Formula	Symmetry	System	Theory	Remark	Result	experimental value
BN	P-6m2	Be substituting for B (site 1 of 2), 1 in 18	PET-OMat-S (machine-learned potential)	doubtful: it includes the strain energy of another functional's geometry	substitutional energy 2.43 eV	-
NiW	P4/mmm	(110) surface, 9.3 Å thick film	DFT-r2SCAN	-	surface energy σ 3.00 J m-2	-
AlIn3O6	Cm	-	DFT-PBE	-	CBM effective mass 0.18 m_0	-
InSe (indium monoselenide)	-	two-dimensional structure	DFT-r2SCAN	-	ionisation energy 6.21 eV	-
2H-tin(IV) sulfide	-	-	PBE+D3(BJ)	-	mh* (harmonic average over directions) 0.675 m_0	-
Hg6Au2S3O	Pmm2	-	DFT (LDA)	-	cell volume per atom 19.9 A^3/atom	-
monoclinic GaInO3	-	(100) surface, 19.1 Å thick film	DFT-PBEsol	-	CBM depth below vacuum 4.94 eV	-
Hf5CN4	R-3m	neutral N interstitial, 30-atom cell, from the pure elements	PET-OMat-S (machine-learned potential)	-	E_form 2.51 eV	-
InScO3	R-3	(0001) surface, 14.4 Å thick film	DFT-PBEsol	-	calculated smallest direct gap 2.947 eV	-
Sb2SSeTe	Pm	two-dimensional structure, 3L	PBEsol+D3(BJ)	doubtful: the gap is so narrow that the bands may be crossed or inverted	calculated smallest direct gap 0.215 eV	-
In8Se5S3	-	two-dimensional structure	DFT-PBE	-	enthalpy of formation -0.53 eV/atom	-
Pd2CoMn	Pmmm	-	DFT-PBE	-	density of states N(E) averaged over approximately EF ± 0.2 eV 0.838 states/eV per atom; Fermi velocity averaged over the Fermi surface 3.041 10⁵ m/s; spin polarization near the Fermi level -63.87 %; isotropic shear modulus μ (Hill approximation) 68.59 GPa; Hill-averaged Young's modulus 179.2 GPa; maximum spin magnetic moment on a single atom 3.729 μB	-
LiMnNbO4	P4322	N substituting for O (site 1 of 2), 1 in 16	DFT-PBE	-	total spin magnetic moment of the cell 19 μB	-
TaTiSi4	C2/m	(110) surface, 6.9 Å thick film	DFT-PBE	-	average nearest-neighbor distance 2.483 angstrom; geometric slab thickness excluding atomic radii 5.725 angstrom; shortest interatomic distance 2.386 angstrom	-
fcc ruthenium metal	-	(311) surface, 11.5 Å thick film	EAM (force field)	-	surface energy σ 2.95 J m-2	-
CuGaTe2 (copper gallium telluride)	R3m	Pb_Cu, on 1 of 7 sublattice sites	DFT-PBEsol	-	density of states N(E) averaged over approximately EF ± 0.4 eV 0.265 states/eV per atom	-
Al4GaSb5	Imm2	(100) surface, 4.3 Å thick film	PBE+D3(BJ)	doubtful: it includes the strain energy of another functional's geometry	surface energy σ 0.67 J m-2	-
Heusler ZnCo2Ge	-	(110) surface, 4.0 Å thick film	DFT (LDA)	-	E_vac − EF 4.88 eV	-
GeSi3C3Sn	P3m1	(11-20) surface, 6.8 Å thick film	DFT-PBE	-	calculated electronic band gap 0.36 eV	-
2H-silicon	-	(0001) surface, H-passivated thin film, t = 15.9 Å	DFT-PBE	-	calculated smallest direct gap 1.182 eV	bulk Si (phase not stated): smallest direct gap 3.4 eV (4.2 K, at Γ point)
Ta2AsP	P-6m2	-	SevenNet-l3i5 (machine-learned potential)	-	bulk modulus K 149 GPa	-
TiV3O8	Cm	neutral V vacancy (11-fold site), 36-atom cell	DFT-PBE	-	maximum displacement of a host atom from its unrelaxed position 0.348 angstrom	-
Mg2Ge	-	(111) film, about 11 Å thick	rSCAN	-	ionisation energy 3.46 eV	-
MgF2 (magnesium fluoride)	-	slab cut parallel to the (100) plane, ~9 Å thick	HSE06@PBE	-	ionisation energy 11.35 eV	-